vdW-DF-cx run on hexagonal barium dibromide (space group No. 189), (10-10) slab, d_slab = 14.6 Å (remark: doubtful: it includes the strain energy of another functional's geometry) finished: surface energy per unit area = 0.38 J/m²
r2SCAN run on Zr3V2Ge3 (zirconium vanadium germanide) (space group No. 193) finished: electronic DOS in a window of about ±0.4 eV centered on the Fermi energy = 0.591 states/eV per atom
PBEsol run on intermetallic Ti2Pd2Sn (space group No. 166) finished: enthalpy of formation = -0.56 eV/atom
HSE06 run on Hf2WIrO8 (hafnium tungsten iridium oxide) (space group No. 35), neutral hafnium vacancy (site 1 of 2), 24-atom simulation cell (remark: doubtful: the run may have ended in a false, metastable or unconverged electronic or spin state) finished: electronic DOS in a window of about ±0.4 eV centered on the Fermi energy = 0.272 states/eV per atom